Q: What does DFT (PBEsol) give for Cs2AuMnCl6 (P-3m1) (at 8 GPa)?
A: The DOS near E_F (about ±0.2 eV) is 0.318 states/eV per atom, the spin polarisation near the Fermi level is 70.99 % and the maximum site-projected spin moment is 4.036 μB.

Task: estimate the HSE06 hybrid DFT result for a two-dimensional structure of Bi2CdTe4.
Answer: computed smallest valence-to-conduction band gap at the same k-point 1.569 eV